formula & symmetry & system & functional & remark & result & measured \\
\hline
VTaO4 & Cmc21 & - & DFT (PBEsol) & doubtful & hole effective mass (harmonic mean over directions) 7.167 m_e; maximum local spin moment 1.394 μ_B & - \\
Li2PbSnTe4 & I-4 & - & DFT (PBEsol) & without LO-TO splitting & highest Γ-point phonon frequency 331 cm^-1 & - \\
Sr2AlTaO6 & P4/mmm & under biaxial strain of +0.5% in the (001) plane & SCAN & - & calculated Eg 1.36 eV & - \\
calcite-type CdCO3 & - & under biaxial strain of -1.5% in the (10-10) plane & DFT (PBEsol) & - & average electron effective mass 0.59 m_e & - \\
ZrNbGeSi & R3m & - & DFT (PBE) & - & calculated Eg 0.00 eV & - \\
AlGe2TaO6 & Fm-3m & - & DFT (LDA) & - & hole effective mass (harmonic mean over directions) 0.408 m_e & - \\
Er2Fe3Sn5 & Ibam & - & DFT (PBE) & - & unit cell dimension a 10.17 Å; unit cell dimension b 13.27 Å; cell length c 6.087 Å & - \\
ordered Zr0.5Hf0.5O2 & P-4m2 & - & PW91 & - & cell volume per atom 11.5 Å³/atom & - \\
ordered Sn0.5Si0.5C & P63mc & sheared by +4.5% between the [1-100] and [0001] axes & DFT (PBE) & - & mean NN distance 1.962 Å; minimum distance from C to its nearest neighbors 1.872 Å; distance from C to its farthest first-shell neighbor 2.215 Å & - \\
SrZrSe3 & P63/mmc & - & TPSS & doubtful & DOS near EF (about ±0.2 eV) 0.180 states/eV per atom & - \\
HfZrSnO6 & P3m1 & - & DFT (PBE) & - & cell volume per atom 11.2 Å³/atom & - \\
ordered Zr0.5Hf0.5Si & Pmmn & - & PET-OMAD-S (machine-learned potential) & - & formation enthalpy -0.59 eV/atom & - \\
Ti2CO2 & I-4m2 & +1% strain applied along the [100] axis & hybrid DFT (HSE06) & - & calculated Eg (direct) 1.855 eV & - \\
Ta3NbCo8 & R3m & spins ferromagnetic & DFT (PBE) & - & net magnetization 0.19 Bohr magnetons per atom & - \\
In3GaSe4 & P3m1 & -1% biaxial strain in the (10-10) plane & MACE-MPA-0+D3(BJ) (machine-learned potential) & - & strain-induced change in total energy 1.028 meV atom⁻¹; direction-averaged in-plane stress σip (positive for tension) -0.588 GPa & - \\
RbGd2Au3Te5 & Cmcm & - & PBE+U & - & maximum local spin moment 6.890 μ_B & - \\
ilmenite-type MgGeO3 & R-3 & at 2.5 GPa & PBE+D3 & - & average electron effective mass 0.32 m_e & - \\
Ba2ZrSnO6 & P4/mmm & (100) biaxial strain, ε∥ = +3%, ε⊥ = 0 & DFT (PBEsol) & - & static εr 63.8 & - \\
cubic BaTiO3 & Pm-3m & - & DFT (PBEsol) & - & calculated density 6.132 g/cm³; mean NN distance 2.156 Å; unit cell dimension a 3.982 Å; ⟨d⟩ from the Ti site to its 6 NNs 1.991 Å & density = 6 g/cm³ (cubic perovskite), a = 4.012 Å (cubic perovskite, cubic phase, stable above 393 K) \\
WTe2 & - & sheet & WC & - & minimum optical phonon frequency ω_min at the Γ point (imaginary modes negative) 121.1 cm^-1 & - \\
Al2Mo & Fm-3m & - & DFT (LDA) & - & cell volume per atom 17.6 Å³/atom & - \\
low kalsilite (KAlSiO4) & - & (11-20) biaxial strain, ε∥ = -3%, ε⊥ = 0 & HSE06@PBE & - & calculated Eg 6.42 eV & - \\
SiTeO4 & Cmmm & - & DFT (PBEsol) & - & calculated Eg (direct) 0.821 eV & - \\
AgCu3O2 & R-3m & - & r2SCAN+D3(BJ) & doubtful: it includes the strain energy of another functional's geometry & formation enthalpy -0.36 eV/atom & - \\